First-principles data

Q: What does hybrid DFT (HSE06) give for Na3Li3TePo2 (Imm2) (remark: doubtful: it includes the strain energy of another functional's geometry)?
A: The energy of mixing from Na6TePo2 and Li6TePo2 in the Immm structure is 45.84 meV/atom.

Q: What does optB88-vdW give for Na5LiTePo2 (Imm2)?
A: The energy of mixing from Na6TePo2 and Li6TePo2 in the Immm structure is 17.23 meV/atom.

Task: estimate the hybrid DFT (HSE06) result for NaLi5TePo2 (Imm2) (remark: doubtful: it includes the strain energy of another functional's geometry).
Answer: energy of mixing from Na6TePo2 and Li6TePo2 in the Immm structure 20.36 meV/atom